Crystal, Symmetry, System, Functional, Result
TaNbS4, P-3m1, "+2% biaxial strain in the (0001) plane, other dimensions held", LDA, density of states within about 0.4 eV of the Fermi level 0.719 states/eV per atom
orthorhombic CaAuGa, #62, sheared by +3.6% between the [001] and [100] axes, PBEsol, density of states within about 0.4 eV of the Fermi level 0.482 states/eV per atom; energy relative to the unstrained cell 1.822 meV/atom; shear stress 0.760 GPa